* chemisorbed oxygen on Hf(0001) with -2.5% lattice strain: the mean of r2SCAN and BEEF-vdW (remark: may be unconverged) ΔΦ at 1/4 ML -0.26 eV